Simulation summary

α-cristobalite SiO2(101) with 4.9 single silanols per nm², reaction O-SiH3* + glycol → O-SiH2(OCH2CH2OH)* + H2 (co-reactant's ligand exchange; following O-H* + SiH3(NiPr2) → O-SiH3* + HNiPr2; the grafted Si is bonded to one O of the surface), 1.63 nm² cell by HSE06-D3(BJ)//r²SCAN+rVV10 => lowest unoccupied level of the slab (after the step, with any gaseous product gone, relative to vacuum) -0.79 eV
zinc-blende GaAs in F-43m, #216, Mg-B pair (Mg_Ga–B_Ga), charge -1, Cs symmetry, local vibrational mode: the 3rd highest of 6 by HSE06 at r²SCAN's lattice => harmonic wavenumber (64-site cell, one k-point) 483 cm-1
Cu at the Σ9 (114)[1-10] symmetric tilt grain boundary in fcc Ir, substituting for Ir, 3.19 solute atoms per nm² by LAK + Landauer transport (remark: the same calculation in r2SCAN missed its lab check on pure metals' clean boundaries; a lower structure may exist; may not be converged) => specific resistance added to the clean boundary's 0.055 fΩ m², specific resistance 0.625 fΩ m², mean electron reflection probability 55.8 %, Landauer conductance per area 0.8924 ×10¹⁵ S/m²
NH2/NH-terminated β-Si3N4(0001) (6.0 NH2/nm², 6.0 NH/nm²), etch step (*N)2(*NH)Si(CF3) + HF(g) + H2O(g) → (*N)2SiF(CF3) + *NH2 + H2O(g) (HF breaking the Si-N back bond (to *NH), with H2O as the proton's relay), 1.50 nm² cell by RPBE//r²SCAN+rVV10 (remark: r2SCAN+rVV10 missed its lab check on barriers; a lower path may exist; the path runs on past a lower adduct) => transition-state energy (relative to the separated reactants) 1.72 eV, reverse barrier (from an intermediate) 1.24 eV
amorphous In-Ga-Zn oxide (In:Ga:Zn = 3:2:1), O atom (neighbours In at 2.13 Å (which has 5 O), In at 2.16 Å (6 O), In at 2.21 Å (6 O), In at 2.35 Å (5 O)), defect-free, quenched sample 4, 1 eV broadening, energy scale calibrated to ZnO's measured peak by LAK with a full core hole on r²SCAN geometries (remark: such values missed their lab check; a learned potential made the glass) => onset of the O K-edge absorption (where the cross-section reaches 0.25 Mb) 531.55 eV, centroid of the O K-edge absorption (over 528 to 548 eV) 538.17 eV, peak energy of the O K-edge absorption (1st of 4 peaks) 533.1 eV, peak energy of the O K-edge absorption (2nd of 4 peaks) 536.4 eV, peak energy of the O K-edge absorption (3rd of 4 peaks) 538.5 eV, peak energy of the O K-edge absorption (4th of 4 peaks) 543.6 eV
bare Al(111), intact adsorbed hexafluoroacetylacetone (enol), coverage 0.91 per nm² by r²SCAN on r²SCAN+rVV10 geometries => work function with the adsorbate 4.47 eV
monoclinic ZrO2 in P21/c, #14, Ti-F pair (Ti_Zr–F_O), charge 0, spin 1/2, on the O site with 3 Zr at a mean 2.09 Å, about C1 symmetry, nucleus: O with 1 Ti at 2.08 Å and 3 Zr at 2.14 to 2.24 Å, 2.08 Å from the atom with the most spin by r²SCAN on HSE06 geometries (remark: the sign means little, as η is near 1) => quadrupole coupling eQVzz/h of ¹⁷O -0.93 MHz
pristine Mo(110) slab, band of the antisymmetric Mo-N stretch of NH bonded to three Mo (the higher in wavenumber of 2 such; one mode per cell) at the reacting site after the step NH2* → NH* + H* (earlier: NH2 is adsorbed alone), 1.1 nm² cell by DFT-PBEsol (remark: the product may have lower forms) => mean length of the stretching bonds 2.086 Å
hydrolytic cleavage in water of the silicon–bromine bond on a halogen-etched silicon surface modeled as a Si(SiH3)3–Br cluster, no further explicit waters, etchant at 1 mol/L, direct path with no adduct by PBE0-D3(BJ)/SMD//B3LYP-D4 (remark: this method missed its lab check; rough, as its top isn't a saddle) => Gibbs energy barrier at 25 °C (largest rise from the reactants or any minimum reached first) 114.0 kJ/mol, log10 of the Eyring rate per bond in s⁻¹ (25 °C, in pure water) -7.2
H elimination from cyclo[CH2CHCHCHCHCH]* to give C6H6* and H* on the (100) facet of Rh by RPBE//rev-vdW-DF2 (remark: the saddle is mainly another motion than the bond's breaking) => activation barrier from the adsorbed reactant 0.29 eV
gaseous C4H2, name: butadiyne by G0W0@ωB97X-D3(BJ)//ωB97X-D3(BJ) => binding energy of occupied level 1 (counted from the highest, with levels of like energy grouped) 10.3 eV, binding energy of occupied level 2 (counted from the highest, with levels of like energy grouped) 12.9 eV, binding energy of occupied level 3 (counted from the highest, with levels of like energy grouped) 17.5 eV, binding energy of occupied level 4 (counted from the highest, with levels of like energy grouped) 18.2 eV
glassy LaAlO3, reaction La-O + HBr → La-Br + H-O of one molecule with one La-O bond, mean over 3 typical bonds by PBE0-D3(BJ) on r²SCAN+rVV10 geometries (remark: the same calculation in r2SCAN+rVV10 missed its lab check on reaction energies; a learned potential made the glass; the search is unsure in glasses with a metal; at some sites the attacked bond doesn't fully break; at some sites it includes a lasting rearrangement of the glass) => reaction energy (from the free gas and the empty glass, negative if favourable) 0.25 eV
copper segregated at the Rh(111)∥TiN(001) coincidence interface, one solute atom per 1.00 nm², matched at 16:11 surface cells, rotated by 4.3°, TiN strained by 2.4% and -0.8% by RPBE (remark: the same calculation in r2SCAN missed its lab check; an idealized interface, with no sites tried inside the TiN) => Rice-Wang change in the work of separation per solute atom (negative if embrittling) (solute on the TiN fracture surface) 1.82 eV
α-GaN, Mn-Li pair (Mn_Ga–Li_Ga), charge -1, Cs symmetry, local vibrational mode: the 3rd highest of 7, mostly of atoms other than the defect's Li, in a phonon gap by DFT (r2SCAN) => share of the mode's kinetic energy (on an N 2.02 Å from the defect's Li) 0.31, share of the mode's kinetic energy (on an N 2.00 Å from the defect's Li) 0.13, share of the mode's kinetic energy (on a nearby N) 0.12, share of the mode's kinetic energy (on an N 1.99 Å from the defect's Li) 0.11, share of the mode's kinetic energy (on the defect's Li) 0.05
alpha-Al2O3, substitutional W impurity at the Al site (W_Al), net spin 0 μB at charge -3 and 1 μB at charge -4 by hybrid DFT (HSE06) (remark: one charge is never the lowest (negative U); an unsure charge correction; a lower state was found; such values missed their lab check) => relaxation energy (charge -3, from the geometry of charge -4) 1.76 eV
InAlP2 (P-4m2) with O on 6.25% of the P sites (1.4×10²¹ cm⁻³), ordered alloy, periodic array of neutral dopants, at the undoped r2SCAN lattice, no spin-orbit coupling by TASK on r²SCAN geometries (remark: not checked against measurements) => share of the conduction band edge on O 0.7 %, spin splitting of the conduction band edge (minority minus majority) 0.059 eV
gas-phase reaction Ni(CH2CHCH2)2 + CH3SH → Ni(CH2CHCH2)(CH3S) + CH3CHCH2 by PW6B95-D3(BJ)//ωB97X-D3(BJ) (remark: the same calculation in ωB97M-V missed its lab check on activation energies) => activation enthalpy at 298 K (from separated reactants, singlet path) 31.5 kJ/mol
the aqueous cleavage of the Si-N bond of Si(OH)3-NHSiH3 (a cluster model of silicon nitride) by acid hydrolysis with H3O⁺, 6 further explicit waters, etchant at 1 mol/L, associative path by ωB97M-V/SMD//B3LYP-D4 (remark: this method missed its lab check; ωB97M-V's Si-N barriers are far below those from measured etch rates) => gas-phase electronic part of the Gibbs energy barrier at 25 °C -116.9 kJ/mol, continuum solvation part of the Gibbs energy barrier at 25 °C 73.9 kJ/mol, zero-point part of the Gibbs energy barrier at 25 °C 18.2 kJ/mol, thermal enthalpy part of the Gibbs energy barrier at 25 °C -3.5 kJ/mol, entropic (-TΔS) part of the Gibbs energy barrier at 25 °C 62.7 kJ/mol
HF2⁻ attack on a Hf(OH)F2-OHf(OH)3 cluster representing HfO2 with Hf–O bond rupture in aqueous medium, 3 further explicit waters, etchant at 1 mol/L, a path on which the metal first binds the new group by r²SCAN-D4/SMD//B3LYP-D4 (remark: this method missed its lab check; the change with temperature is unreliable; the metal has fewer neighbors than in many solids, so may react far more easily than its film; the metal may hold too few waters; ωB97M-V's barriers on metals are below measured ones; forms with a further bridge, which can be much lower, were left out) => log10 of the Eyring rate per bond in s⁻¹ (80 °C, 1 mol/L of etchant) 4.3
the gas-phase ion-pair formation e⁻ + Pd(OH)(Me-amd) → Pd(Me-amd)⁺ + OH⁻ + e⁻, Me-amd: N,N'-dimethylacetamidinato by r²SCAN-D4//ωB97X-D3(BJ) (remark: not checked against measurements) => thermochemical threshold energy at 0 K 7.99 eV
amorphous Ga-Zn mixed oxide with a molar Ga-to-Zn ratio of 1:5, 10 non-hydroxyl O atoms (those within 4 Å of the defect) at interstitial H (charge -1; as a hydroxyl; nearest metals Ga at 2.2 Å, Ga at 2.5 Å, Zn at 2.6 Å, Zn at 2.6 Å and Zn at 2.9 Å) by DFT (r2SCAN) (remark: not checked against measurements; a learned potential made the glass; it may ionize in a larger cell; metals trap two of the electrons, and in HSE06 such forms are almost never as stable as charge +1; without the cell's charged background, about 0.2 eV higher per unit of positive charge) => mean initial-state O 1s binding-energy shift (relative to the same atoms without the defect) -0.07 eV
bixbyite-structure Y2O3(111) slab, originally clean, partially S-exchanged (3.1 O per nm² replaced), 1.94 nm² cell by r²SCAN+rVV10 => mean Bader charge (added S bonded to 3 Y) -1.35 e, mean S-Y bond length (added S bonded to 3 Y) 2.649 Å
ordered Ga0.75Al0.25P in P-43m, #215, substitutional Mg impurity at the Al site (Mg_Al), an ordered alloy by r²SCAN with HSE06 band edges (remark: this method missed its lab check) => highest stable charge 0.00 e, lowest stable charge -1 e
Si2Cl6 adsorbed on fluorinated β-Ga2O3(010), with 2.9 terminal F and 8.7 bridging F per nm², coverage 0.73 per nm², intact by HSE06-D3//r²SCAN+rVV10 (remark: not checked against measurements; the surface is metastable, as it has a lower form) => adsorption energy (negative if bound) -0.99 eV
amorphous In-Zn oxide (In:Zn = 5:1), O atom (bonded to 3 In and 1 Zn; 2.65 Å from the defect) at interstitial H (charge -1; as a hydroxyl; nearest metals Zn at 2.5 Å, In at 2.6 Å, In at 2.9 Å, In at 2.9 Å and In at 3.0 Å) by LAK on r²SCAN geometries (remark: such values missed their lab check; a learned potential made the glass; it may ionize in a larger cell; metals trap two of the electrons, and in HSE06 such forms are almost never as stable as charge +1) => quadrupole coupling C_Q of ¹⁷O 2.68 MHz
InGaZnO4 in P2/m, #10, F-Al pair (F_i–Al_Ga), with its cations ordered, net spin 3 μB at charge +2 and 2 μB at charge +1 by DD-r²SCAN (remark: the same atoms are lower as another defect; such values missed their lab check) => vertical emission energy if radiative (electron capture at charge +2) 1.93 eV, vertical photoionization energy (hole release from charge +2) 2.15 eV
one H2O molecule on free-standing graphene with a divacancy whose 4 rim atoms are replaced by N by RPBE-D3(0) on r²SCAN+rVV10 geometries (remark: r2SCAN+rVV10 missed its lab check on the few such cases measured; the molecule can also react with the sheet) => adsorption energy (in its physisorption well, negative if bound) -0.450 eV
borosilicate glass with a 4:15 molar ratio of boron to silicon (model composition Si30B8O72), one NH3 molecule, at one cell's lowest site, centred 2.19 Å from the nearest atom of the undisturbed glass, closest contact N to B 1.67 Å, at rest by r²SCAN+rVV10 (remark: the glass is a bond-switching model) => harmonic wavenumber of the guest with the glass held still (7th highest mode) 860 cm-1, harmonic wavenumber of the guest with the glass held still (8th highest mode) 840 cm-1, harmonic wavenumber of the guest with the glass held still (9th highest mode) 450 cm-1, harmonic wavenumber of the guest with the glass held still (10th highest mode) 270 cm-1, harmonic wavenumber of the guest with the glass held still (11th highest mode) 250 cm-1, harmonic wavenumber of the guest with the glass held still (12th highest mode) 210 cm-1
(001) slab in vacuum with 6 cation layers cleaved from bulk α-PbO2-type TiO2 (space group Pbcn), indexed on a 4.5 × 5.5 × 4.9 Å cell, 2×1 cell, with 5 H2O taken up on each face per 50 Å² cell by r²SCAN+rVV10 (remark: this method missed its lab check) => surface energy (mean of both faces, relative to the crystal and free H2O at 0 K) -0.5 J/m², energy change from the bare film (per H2O taken up, negative if favorable) -1.263 eV
amorphous 2:3:1 indium-gallium-zinc oxide, In atom (bonded to 5 O at 2.04 to 2.32 Å), defect-free, quenched sample 4 by DFT (r2SCAN) (remark: such values missed their lab check, which had only other elements; a learned potential made the glass) => quadrupole coupling C_Q of ¹¹⁵In -53 MHz, field-gradient asymmetry η 0.43
bare monoclinic WO3(001), etch step CHF3(g) → CHF2 (on 1 O) + F (on 1 W) (CHF3 breaking its C-F bond), 1.08 nm² cell by transition-state theory on r²SCAN+rVV10 (remark: not checked against measurements; a lower path may exist) => log10 of the rate of crossing the barrier in s⁻¹ (from the gas at 1 Torr, per free site, 25 °C) -17.4, log10 of the rate of crossing the barrier in s⁻¹ (from the gas at 1 Torr, per free site, 250 °C) -9.5, log10 of the rate of crossing the barrier in s⁻¹ (from the gas at 1 Torr, per free site, 600 °C) -5.0, log10 of the rate constant of crossing the barrier in s⁻¹ (from the adsorbed state, 25 °C) -14.9, log10 of the rate constant of crossing the barrier in s⁻¹ (from the adsorbed state, 250 °C) -3.5, log10 of the rate constant of crossing the barrier in s⁻¹ (from the adsorbed state, 600 °C) 2.7
gas-phase dissociative electron attachment e⁻ + SePh2 → SePh + Ph⁻ by B2GP-PLYP-D3(BJ)//ωB97X-D3(BJ) (remark: not checked against measurements) => thermochemical threshold energy at 0 K 2.11 eV